Simulation summary

PBEsol at r²SCAN's lattice run on α-quartz SiO2 [P3221], P on Si's site next to Zr on Si's site, charge +1, C1 symmetry finished: average distance between the defect P atom and 4 neighboring O atoms = 1.541 Å
RPBE at r²SCAN's lattice run on β-Ga2O3 [C2/m], P on Ga's site, charge +2, at a 4-fold site of Ga, Cs symmetry finished: average distance between the defect P atom and 4 neighboring O atoms = 1.570 Å